formula; space group; case; functional; remark; ΔEf [eV]
Hf3Zr5N8; P-1; neutral N vacancy defect (site 2 of 4), 32-atom supercell, elemental reference states; vdW-DF2; doubtful: it includes the strain energy of another functional's geometry; 3.20
TaPdZn2; P4/mmm; neutral Pd vacancy defect, 32-atom supercell, elemental reference states; DFT (PBEsol); -; 1.48
K3WS4; I-43m; neutral W vacancy defect, 32-atom supercell, elemental reference states; SevenNet-0 (machine-learned potential); -; 6.75
Pb7Se3Te4; P1; neutral Te vacancy defect (site 3 of 4), 42-atom supercell, elemental reference states; DFT-LDA; doubtful: it includes the strain energy of another functional's geometry; 2.49